cubic magnesium arsenide (space group Pn-3m); rSCAN; formation energy from the elements -0.62 eV atom⁻¹; vs measured: Mg3As2 (cubic, Ia-3): formation enthalpy = -421 kJ/mol, or -0.873 eV/atom
BaSrTiSnO6 (space group Pmmm); DFT-r2SCAN (remark: doubtful: it includes the strain energy of another functional's geometry); formation energy from the elements -2.97 eV atom⁻¹
rhombohedral ordered Zn0.75Cd0.25Cl2 (space group R-3m); PET-OMat-S+D3(BJ) (machine-learned potential); formation energy from the elements -1.33 eV atom⁻¹
trigonal HfSeTe (space group P3m1), two-dimensional (2D) nanosheet, 1 monolayer; DFT-r2SCAN (remark: doubtful: it includes the strain energy of another functional's geometry); formation energy from the elements -1.25 eV atom⁻¹
SnC3Si12 (space group P3m1); vdW-DF2 (remark: doubtful: it includes the strain energy of another functional's geometry); formation energy from the elements 0.36 eV atom⁻¹
GeSe6Sn2, two-dimensional (2D) nanosheet; DFT-r2SCAN (remark: doubtful: it includes the strain energy of another functional's geometry); formation energy from the elements -0.31 eV atom⁻¹
orthorhombic Al2Ti (space group Cmmm); DFT-PBE; formation energy from the elements -0.43 eV atom⁻¹
orthorhombic Nb2NiS5 (space group Cmcm), two-dimensional (2D) nanosheet, 1 monolayer; PBE+D3(BJ); formation energy from the elements -0.91 eV atom⁻¹
B2 AuY; DFT-PBE; formation energy from the elements -0.87 eV atom⁻¹
monoclinic ordered AgGaSe0.5S1.5 (space group C2); DFT-PBEsol; formation energy from the elements -0.49 eV atom⁻¹
Ge2Sb2Se2Te2S (space group Cm); DFT-PBE; formation energy from the elements -0.12 eV atom⁻¹
monoclinic ordered Ge0.5Si0.5O2 (space group C2); MACE-MPA-0 (machine-learned potential); formation energy from the elements -2.39 eV atom⁻¹